{"formula": "amorphous indium zinc oxide with an atomic In:Zn ratio of 2:1", "case": "O atom (of those within 4 Å) whose 1s level changes most at an O vacancy (charge +2)", "xc": "r²SCAN with half a core hole", "remark": "such values missed their lab check; a learned potential made the glass; some sites aren't minima in HSE06; some sites include a lasting rearrangement of the glass", "onset of the O K-edge absorption (where the cross-section reaches 0.25 Mb, with 1 eV broadening, calibrated to ZnO's measured peak, mean over the 4 sites where it's bonded to 3 In) [eV]": 530.95, "onset of the O K-edge absorption (where the cross-section reaches 0.25 Mb, with 1 eV broadening, calibrated to ZnO's measured peak, mean over the 9 sites where it's bonded to 3 In and 1 Zn) [eV]": 531.11, "onset of the O K-edge absorption (where the cross-section reaches 0.25 Mb, with 1 eV broadening, calibrated to ZnO's measured peak, mean over the 12 sites where it's bonded to 4 In) [eV]": 531.01, "centroid of the O K-edge absorption (over 528 to 548 eV, with 1 eV broadening, calibrated to ZnO's measured peak, mean over 35 sites) [eV]": 538.27, "centroid of the O K-edge absorption (over 528 to 548 eV, with 1 eV broadening, calibrated to ZnO's measured peak, lowest of 35 sites) [eV]": 537.75, "centroid of the O K-edge absorption (over 528 to 548 eV, with 1 eV broadening, calibrated to ZnO's measured peak, highest of 35 sites) [eV]": 538.68}
{"formula": "InGaZnO4 (amorphous, low density, 5.24 g/cm³)", "case": "O atom (neighbours Ga at 1.80 Å (which has 4 O), Zn at 1.91 Å (2 O), In at 2.12 Å (5 O); 3.22 Å from the defect) at an O vacancy (charge 0; the missing O was bonded to 2 In, 1 Ga and 1 Zn; nearest metals Ga at 1.6 Å, Zn at 1.7 Å, In at 2.5 Å, In at 3.2 Å and Ga at 3.8 Å), spectrum broadened by 1 eV, photon energies calibrated using the experimental ZnO peak", "xc": "r²SCAN with a full core hole", "remark": "such values missed their lab check; a learned potential made the glass", "onset of the O K-edge absorption (where the cross-section reaches 0.25 Mb) [eV]": 531.40, "centroid of the O K-edge absorption (over 528 to 548 eV) [eV]": 538.93, "peak energy of the O K-edge absorption (1st of 3 peaks) [eV]": 533.9, "peak energy of the O K-edge absorption (2nd of 3 peaks) [eV]": 540.9, "peak energy of the O K-edge absorption (3rd of 3 peaks) [eV]": 543.9}
{"formula": "amorphous In-Ga-Zn-O (In:Ga:Zn = 1:3:2)", "case": "O atom (neighbours Ga at 1.81 Å (which has 4 O), Ga at 1.86 Å (4 O), Zn at 1.97 Å (4 O)), non-defective cell, melt-quench realization 6, spectrum broadened by 1 eV, photon energies calibrated using the experimental ZnO peak", "xc": "r²SCAN with half a core hole", "remark": "such values missed their lab check; a learned potential made the glass", "onset of the O K-edge absorption (where the cross-section reaches 0.25 Mb) [eV]": 533.00, "centroid of the O K-edge absorption (over 528 to 548 eV) [eV]": 539.12, "peak energy of the O K-edge absorption (the only peak) [eV]": 537.0}
{"formula": "amorphous gallium zinc oxide with an atomic Ga:Zn ratio of 5:1", "case": "O atom (neighbours Ga at 1.84 Å (which has 4 O), Ga at 1.95 Å (4 O), Ga at 2.09 Å (4 O); 1.99 Å from the defect) at an O vacancy (charge +2; the missing O was bonded to 3 Ga; nearest metals Ga at 1.7 Å, Ga at 2.4 Å, Ga at 2.7 Å, Ga at 2.9 Å and Ga at 3.2 Å), spectrum broadened by 1 eV, photon energies calibrated using the experimental ZnO peak", "xc": "LAK with a full core hole on r²SCAN geometries", "remark": "such values missed their lab check; a learned potential made the glass", "onset of the O K-edge absorption (where the cross-section reaches 0.25 Mb) [eV]": 532.26, "centroid of the O K-edge absorption (over 528 to 548 eV) [eV]": 538.28, "peak energy of the O K-edge absorption (1st of 4 peaks) [eV]": 533.3, "peak energy of the O K-edge absorption (2nd of 4 peaks) [eV]": 534.8, "peak energy of the O K-edge absorption (3rd of 4 peaks) [eV]": 537.3, "peak energy of the O K-edge absorption (4th of 4 peaks) [eV]": 540.9}
{"formula": "amorphous In-Ga-Zn oxide (In:Ga:Zn = 3:1:1)", "case": "O atom (neighbours In at 2.09 Å (which has 5 O), In at 2.14 Å (6 O), In at 2.18 Å (6 O), In at 2.31 Å (6 O)), defect-free, quenched sample 7, 1 eV broadening, energy scale calibrated to ZnO's measured peak", "xc": "r²SCAN with half a core hole", "remark": "such values missed their lab check; a learned potential made the glass", "onset of the O K-edge absorption (where the cross-section reaches 0.25 Mb) [eV]": 531.66, "centroid of the O K-edge absorption (over 528 to 548 eV) [eV]": 538.33, "peak energy of the O K-edge absorption (1st of 2 peaks) [eV]": 534.0, "peak energy of the O K-edge absorption (2nd of 2 peaks) [eV]": 539.4}
{"formula": "amorphous indium gallium oxide with an atomic In:Ga ratio of 1:2", "case": "O atom (neighbours Ga at 1.85 Å (which has 4 O), In at 2.09 Å (6 O), In at 2.14 Å (5 O)), non-defective cell, melt-quench realization 1, spectrum broadened by 1 eV, photon energies calibrated using the experimental ZnO peak", "xc": "r²SCAN with half a core hole", "remark": "such values missed their lab check; a learned potential made the glass", "onset of the O K-edge absorption (where the cross-section reaches 0.25 Mb) [eV]": 532.10, "centroid of the O K-edge absorption (over 528 to 548 eV) [eV]": 538.77, "peak energy of the O K-edge absorption (1st of 2 peaks) [eV]": 533.5, "peak energy of the O K-edge absorption (2nd of 2 peaks) [eV]": 537.9}
{"formula": "amorphous indium gallium oxide with an atomic In:Ga ratio of 1:1", "case": "O atom (neighbours In at 2.15 Å (which has 5 O), In at 2.15 Å (6 O), In at 2.15 Å (5 O)), non-defective cell, melt-quench realization 6, spectrum broadened by 1 eV, photon energies calibrated using the experimental ZnO peak", "xc": "r²SCAN with half a core hole", "remark": "such values missed their lab check; a learned potential made the glass", "onset of the O K-edge absorption (where the cross-section reaches 0.25 Mb) [eV]": 531.50, "centroid of the O K-edge absorption (over 528 to 548 eV) [eV]": 537.99, "peak energy of the O K-edge absorption (1st of 3 peaks) [eV]": 533.4, "peak energy of the O K-edge absorption (2nd of 3 peaks) [eV]": 536.3, "peak energy of the O K-edge absorption (3rd of 3 peaks) [eV]": 538.5}
{"formula": "amorphous indium zinc oxide with an atomic In:Zn ratio of 1:2", "case": "O atom (neighbours Zn at 1.99 Å (which has 4 O), Zn at 2.09 Å (4 O), In at 2.10 Å (5 O), In at 2.25 Å (6 O); 1.68 Å from the defect) at an O vacancy (charge +2; the missing O was bonded to 2 In and 2 Zn; nearest metals Zn at 1.9 Å, In at 1.9 Å, Zn at 2.0 Å, In at 2.5 Å and Zn at 3.0 Å), spectrum broadened by 1 eV, photon energies calibrated using the experimental ZnO peak", "xc": "r²SCAN with a full core hole", "remark": "such values missed their lab check; a learned potential made the glass", "onset of the O K-edge absorption (where the cross-section reaches 0.25 Mb) [eV]": 531.48, "centroid of the O K-edge absorption (over 528 to 548 eV) [eV]": 538.48, "peak energy of the O K-edge absorption (1st of 5 peaks) [eV]": 532.8, "peak energy of the O K-edge absorption (2nd of 5 peaks) [eV]": 534.5, "peak energy of the O K-edge absorption (3rd of 5 peaks) [eV]": 537.1, "peak energy of the O K-edge absorption (4th of 5 peaks) [eV]": 542.6}
{"formula": "amorphous In-Ga-Zn-O (In:Ga:Zn = 1:3:6)", "case": "O atom (neighbours Ga at 1.83 Å (which has 4 O), Ga at 1.83 Å (4 O), Zn at 1.95 Å (4 O)), non-defective cell, melt-quench realization 5, spectrum broadened by 1 eV, photon energies calibrated using the experimental ZnO peak", "xc": "r²SCAN with half a core hole", "remark": "such values missed their lab check; a learned potential made the glass", "onset of the O K-edge absorption (where the cross-section reaches 0.25 Mb) [eV]": 532.87, "centroid of the O K-edge absorption (over 528 to 548 eV) [eV]": 539.42, "peak energy of the O K-edge absorption (1st of 2 peaks) [eV]": 537.2, "peak energy of the O K-edge absorption (2nd of 2 peaks) [eV]": 544.6}
{"formula": "amorphous In-Ga oxide (In:Ga = 2:1)", "case": "O atom (neighbours Ga at 1.88 Å (which has 5 O), In at 2.07 Å (5 O), In at 2.22 Å (6 O); 3.53 Å from the defect) at an O vacancy (charge +2; the missing O was bonded to 2 In and 1 Ga; nearest metals Ga at 2.6 Å, In at 2.6 Å, In at 2.8 Å, In at 3.2 Å and In at 3.4 Å), 1 eV broadening, energy scale calibrated to ZnO's measured peak", "xc": "r²SCAN with half a core hole", "remark": "such values missed their lab check; a learned potential made the glass; includes a lasting rearrangement of the glass", "onset of the O K-edge absorption (where the cross-section reaches 0.25 Mb) [eV]": 531.38, "centroid of the O K-edge absorption (over 528 to 548 eV) [eV]": 538.59, "peak energy of the O K-edge absorption (1st of 4 peaks) [eV]": 534.0, "peak energy of the O K-edge absorption (2nd of 4 peaks) [eV]": 536.4, "peak energy of the O K-edge absorption (3rd of 4 peaks) [eV]": 538.7, "peak energy of the O K-edge absorption (4th of 4 peaks) [eV]": 546.4}
{"formula": "amorphous gallium zinc oxide with an atomic Ga:Zn ratio of 1:5", "case": "O atom (of a hydroxyl; neighbours Zn at 2.01 Å (which has 4 O), Zn at 2.03 Å (4 O), Zn at 2.07 Å (4 O); H at 0.968 Å; 0.97 Å from the defect) at interstitial H (charge +1; as a hydroxyl; nearest metals Zn at 2.3 Å, Zn at 2.5 Å, Zn at 2.5 Å, Zn at 2.6 Å and Zn at 2.7 Å), spectrum broadened by 1 eV, photon energies calibrated using the experimental ZnO peak", "xc": "r²SCAN with half a core hole", "remark": "such values missed their lab check; a learned potential made the glass", "onset of the O K-edge absorption (where the cross-section reaches 0.25 Mb) [eV]": 534.23, "centroid of the O K-edge absorption (over 528 to 548 eV) [eV]": 540.17, "peak energy of the O K-edge absorption (the only peak) [eV]": 538.0}
{"formula": "amorphous indium gallium oxide with an atomic In:Ga ratio of 1:5", "case": "O atom (neighbours Ga at 1.80 Å (which has 6 O), Ga at 1.82 Å (4 O)), non-defective cell, melt-quench realization 5, spectrum broadened by 1 eV, photon energies calibrated using the experimental ZnO peak", "xc": "LAK with a full core hole on r²SCAN geometries", "remark": "such values missed their lab check; a learned potential made the glass", "onset of the O K-edge absorption (where the cross-section reaches 0.25 Mb) [eV]": 531.90, "centroid of the O K-edge absorption (over 528 to 548 eV) [eV]": 538.59, "peak energy of the O K-edge absorption (1st of 2 peaks) [eV]": 534.0, "peak energy of the O K-edge absorption (2nd of 2 peaks) [eV]": 537.8}
{"formula": "amorphous In-Ga-Zn oxide (In:Ga:Zn = 1:4:1)", "case": "O atom (neighbours Ga at 1.83 Å (which has 4 O), Ga at 1.97 Å (5 O), In at 2.16 Å (5 O); 3.82 Å from the defect) at an O vacancy (charge 0; the missing O was bonded to 1 Ga and 2 Zn; nearest metals Zn at 1.5 Å, Ga at 1.7 Å, Zn at 1.9 Å, Ga at 3.2 Å and In at 3.6 Å), 1 eV broadening, energy scale calibrated to ZnO's measured peak", "xc": "r²SCAN with half a core hole", "remark": "such values missed their lab check; a learned potential made the glass; includes a lasting rearrangement of the glass", "onset of the O K-edge absorption (where the cross-section reaches 0.25 Mb) [eV]": 532.04, "centroid of the O K-edge absorption (over 528 to 548 eV) [eV]": 538.92, "peak energy of the O K-edge absorption (1st of 2 peaks) [eV]": 534.7, "peak energy of the O K-edge absorption (2nd of 2 peaks) [eV]": 536.6}
{"formula": "amorphous indium zinc oxide with an atomic In:Zn ratio of 1:1", "case": "O atom (of those within 4 Å) whose 1s level changes most at an O vacancy (charge 0)", "xc": "LAK with a full core hole on r²SCAN geometries", "remark": "such values missed their lab check; a learned potential made the glass; some sites may ionize in a larger cell; some sites aren't minima in HSE06; some sites include a lasting rearrangement of the glass", "onset of the O K-edge absorption (where the cross-section reaches 0.25 Mb, with 1 eV broadening, calibrated to ZnO's measured peak, mean over the 7 sites where it's bonded to 1 In and 3 Zn) [eV]": 531.75, "centroid of the O K-edge absorption (over 528 to 548 eV, with 1 eV broadening, calibrated to ZnO's measured peak, mean over 25 sites) [eV]": 538.35, "centroid of the O K-edge absorption (over 528 to 548 eV, with 1 eV broadening, calibrated to ZnO's measured peak, lowest of 25 sites) [eV]": 537.93, "centroid of the O K-edge absorption (over 528 to 548 eV, with 1 eV broadening, calibrated to ZnO's measured peak, highest of 25 sites) [eV]": 538.74, "scatter (1σ) of the centroid of the O K-edge absorption (over 25 sites) [eV]": 0.23, "centroid of the O K-edge absorption (over 528 to 548 eV, with 1 eV broadening, calibrated to ZnO's measured peak, mean over the 10 sites where it's bonded to 2 In and 2 Zn) [eV]": 538.28}
{"formula": "amorphous In-Ga-Zn oxide (In:Ga:Zn = 10:1:1)", "case": "O atom (neighbours In at 2.16 Å (which has 6 O), In at 2.16 Å (6 O), In at 2.18 Å (6 O), In at 2.19 Å (5 O); 3.65 Å from the defect) at an O vacancy (charge +2; the missing O was bonded to 2 In and 1 Ga; nearest metals Ga at 2.1 Å, In at 2.4 Å, In at 2.4 Å, Zn at 2.9 Å and In at 3.5 Å), 1 eV broadening, energy scale calibrated to ZnO's measured peak", "xc": "r²SCAN with a full core hole", "remark": "such values missed their lab check; a learned potential made the glass", "onset of the O K-edge absorption (where the cross-section reaches 0.25 Mb) [eV]": 531.74, "centroid of the O K-edge absorption (over 528 to 548 eV) [eV]": 538.32, "peak energy of the O K-edge absorption (1st of 2 peaks) [eV]": 533.6, "peak energy of the O K-edge absorption (2nd of 2 peaks) [eV]": 537.1}
{"formula": "amorphous In-Ga-Zn-O (In:Ga:Zn = 3:2:1)", "case": "O atom (neighbours Ga at 1.82 Å (which has 4 O), In at 2.08 Å (6 O), In at 2.14 Å (6 O)), non-defective cell, melt-quench realization 1, spectrum broadened by 1 eV, photon energies calibrated using the experimental ZnO peak", "xc": "r²SCAN with a full core hole", "remark": "such values missed their lab check; a learned potential made the glass", "onset of the O K-edge absorption (where the cross-section reaches 0.25 Mb) [eV]": 531.82, "centroid of the O K-edge absorption (over 528 to 548 eV) [eV]": 538.50, "peak energy of the O K-edge absorption (1st of 4 peaks) [eV]": 534.3, "peak energy of the O K-edge absorption (2nd of 4 peaks) [eV]": 536.1, "peak energy of the O K-edge absorption (3rd of 4 peaks) [eV]": 539.3, "peak energy of the O K-edge absorption (4th of 4 peaks) [eV]": 546.6}